Calculated properties

At the hybrid DFT (HSE06) level, MgZn₅O₆ in P-3m1 shows a calculated smallest direct gap of 3.118 eV.
According to DFT (r2SCAN), LiTaRuSi in F-43m has an energy of formation of -0.55 eV/atom.
According to AFQMC, Cd2SiO4 in I4/mmm has a cohesive energy of 4.382 eV/atom.
At the r2SCAN+rVV10 level, Ni9Ga2Ge in P-3m1 shows a volume of 11.0 Å³/atom.
At the DFT-PBEsol level, MgZn₃Te₄ in P-4m2 shows a lowest optical phonon at the zone centre (negative if imaginary) of 40.37 cm⁻¹.
According to DD-r2SCANH+SOC, KAgH₂F₄ in I422 has a calculated band gap of 8.15 eV.
According to SevenNet-l3i5 (machine-learned potential), Ca₂ZnO₃ in Immm has a bulk modulus of 98 GPa.
At the hybrid DFT (HSE06) level, InAl2BN4 in P-42m (at 2.5 GPa) shows a calculated band gap of 3.40 eV.